First-principles data

the first intermediate in the aqueous cleavage of the Ge-Cl bond of Ge(OH)3-Cl by HF (3 further explicit waters, etchant at 1 mol/L, associative path; at this point: adduct) was studied in ωB97M-V/SMD//B3LYP-D4, where its Ge-Cl Wiberg bond order (bond to the leaving group) equals 0.57, its intrinsic atomic orbital charge on the central Ge equals 1.66 e, its intrinsic atomic orbital charge on the leaving Cl equals -0.54 e and its Ge-F Wiberg bond order (new bond) equals 0.48.

Within ωB97M-V/SMD//B3LYP-D4, the second intermediate in the aqueous cleavage of the Ge-Cl bond of Ge(OH)3-Cl by H3PO4 (3 further explicit waters, etchant at 1 mol/L, associative path; at this point: adduct) is found to have a Ge-Cl Wiberg bond order (bond to the leaving group) of 0.61, an intrinsic atomic orbital charge on the central Ge of 1.63 e and an intrinsic atomic orbital charge on the leaving Cl of -0.47 e.